Calculated properties

At the DFT-r2SCAN level, ZrGe (Cmcm, #63) (slab: large) shows a F adsorption energy (r2SCAN) of -1.33 eV.